CaSrBa$_{2}$O$_{4}$ (space group No. 10) (strained +5.4% in shear between [100] and [010]) was studied in r²SCAN, where its mean distance to the nearest neighbour equals 2.545 Å, its shortest distance from O to its first shell of neighbours equals 2.471 Å and its longest distance from O to its first shell of neighbours equals 2.751 Å.